[DFT (r2SCAN)] ZrTi3N4 [Pm-3m]: rigidity modulus = 183 GPa, Young modulus = 452 GPa
[HSE06, as a correction to r²SCAN+rVV10] RbKNa2Bi2Si2O7(CO3)2 [P2], (001) surface, against: Si: ionisation energy calculated with HSE06 = 5.06 eV, depth of the HSE06 conduction band minimum below the vacuum level = 0.15 eV